First-principles data

Formula, Space group, System, Method, Theoretical band gap [eV]
NaAu₃ZrTe₄, No. 111, "-3.6% (100) biaxial strain, out-of-plane dimension fixed", HSE06 hybrid DFT, 1.4